Calculations on Nb<sub>4</sub>AsP<sub>3</sub> (C2) with rSCAN (remark: doubtful: the average over energy may be far from the value at the Fermi level itself, and can even change the other way) yield an electronic DOS in a window of about ±0.4 eV centered on the Fermi energy of 0.239 states/eV per atom. With PBE, we obtain for lacunar spinel GaMo<sub>4</sub>S<sub>8</sub> (F-43m) (remark: doubtful) an electronic DOS in a window of about ±0.4 eV centered on the Fermi energy of 0.368 states/eV per atom and an electron spin polarization in an energy window around E<sub>F</sub> of -23.30 %. With LDA, we obtain for the (11-20) surface plane of AgLiCl<sub>2</sub> (R3m) (4.0 Å slab) a calculated smallest direct gap of 3.255 eV. With MACE-MPA-0 (machine-learned potential), we obtain for GaAlP<sub>2</sub> (P-4m2) a maximum phonon frequency at Γ (simulation cell) of 416.4 1/cm and a ΔE<sub>mix</sub> vs. F-43m GaP and F-43m AlP of 4.133 meV/atom. Calculations on InScYN<sub>3</sub> (P3m1) with PET-OMAD-S (machine-learned potential) yield a ΔE<sub>f</sub> of -1.24 eV/atom. With PBE, we obtain for the (101) surface plane of CaSr (P4/mmm) (13.4 Å slab) a vacuum work function of 2.68 eV. With HSE06, we obtain for a (110) surface slab of CoHfSi (ca. 8 Å thick, in the ordered crystal's own setting, outermost Co sites occupied by Pt) a calculated energy band gap of 0.00 eV. Calculations on neutral V<sub>O</sub> (site 5 of 8) in Zn<sub>3</sub>CdO<sub>4</sub> (Cm) (32-atom cell, μ<sub>i</sub> = μ<sub>i</sub>(pure element)) with PBE yield an E<sub>form</sub> of 3.68 eV. Calculations on the (101) surface of LaNi2As2 (I4/mmm) (11.4 Å film) with PBEsol yield a surface energy γ of 1.17 J/m^2. With PW91, we obtain for the (10-10) surface plane of MoTiC<sub>2</sub> (R-3m) (5.3 Å slab) a vacuum work function of 4.21 eV. Calculations on a neutral F vacancy in Cs2HfF6 (P-3) (27-atom cell, from the pure elements) with PBEsol yield an E<sub>form</sub> of 6.57 eV. Calculations on a (001) surface slab of ZrC (thickness ≈ 9 Å, Hf substituted for the outermost Zr) with MS2 yield a vacuum work function of 4.13 eV. Calculations on the (111) surface plane of cubic Sn<sub>3</sub>Y (10.7 Å slab) with PW91 (remark: doubtful) yield an electronic DOS in a window of about ±0.2 eV centered on the Fermi energy of 0.461 states/eV per atom. Calculations on In<sub>Hf</sub> in HfSnGe<sub>2</sub> (R3m) (1 in every 7 substituted) with PBE yield an electronic DOS in a window of about ±0.4 eV centered on the Fermi energy of 0.339 states/eV per atom. With PBE, we obtain for GaInNAs (Pm) a nearest-neighbor distance averaged over In atoms of 2.231 Å and a nearest-neighbor distance averaged over Ga atoms of 1.997 Å. Calculations on Cd<sub>2</sub>SSe (P-4m2) with LDA yield an atomic volume of 25.7 Å³ per atom.